First-principles data

Within hybrid DFT (HSE06), a complex of tin on a lattice site and interstitial fluorine in silicon (charge 0, spin 1/2, about Cs symmetry, nucleus: Sn with 1 F at 2.20 Å and 3 Si at 2.51 Å, part of the defect and with the most spin) (remark: this charge is never the stable one; probably depends on the cell's size; the isotropic part lacks core polarization) is found to have a principal ¹¹⁹Sn hyperfine coupling constant of smallest magnitude of -817 MHz, a ¹¹⁹Sn HFC tensor principal value (second largest in magnitude) of -818 MHz and a tin-119 hyperfine tensor eigenvalue with the largest absolute value of -1290 MHz.